Computed values

Crystal & Case & Functional & avg. Bader charge (bonded Al neighbors, pre-kick) [e] & avg. Bader charge (bonded F neighbors, pre-kick) [e] & avg. Bader charge (bonded O neighbors, pre-kick) [e] \\
\hline
initially bare α-Al2O3(0001), then modified (O replaced by 2 F: 7.3 per nm²) & recoil ejection of AlF from the surface, kick along the outward normal to the group AlF as a whole with ligands that it shared with its neighbours, which has 2 Al-O, 3 Al-F and 1 F-Al bonds to the surface and whose Al lies 1.30 Å below the highest atom, 1.37 nm² cell at 0 K & r²SCAN & 2.51 & -0.88 & -1.66 \\